Computed values

WReSe4, sheet by DFT-PBEsol → calculated band-gap energy 0.00 eV
lead titanium oxide (PbTiO3) (Pm-3m), at the lattice parameters of CaTiO3 by RPBE → calculated band-gap energy 1.63 eV